Calculated properties

| Formula | Space group | Case | Theory | Result |
|---|---|---|---|---|
| RhMg2 | I4/mmm | - | r²SCAN | length of lattice vector a 3.176 Å; cell parameter along the c axis 10.01 Å |
| cubic TiC | - | Lu at the Ti position (Lu(Ti)), 1 in 16 | GGA-PBEsol | length of lattice vector a 4.325 Å; mean distance between the dopant and its 6 nearest neighbours 2.236 Å; atomic volume change ΔΩ/Ω_0 2.257 % |
| Pt4SSe4Te3 | P1 | Bi at the Pt position (Bi(Pt)) (next to 1 S, 1 Se and 4 Te), 1 in 8 | r²SCAN+rVV10 | electronic DOS in a window of about ±0.4 eV centered on the Fermi energy 0.237 states/eV per atom |
| delafossite ScCuO2 | R-3m | (11-20) surface, 9.6 Å film | GGA-PBEsol | electron affinity χ 2.02 eV |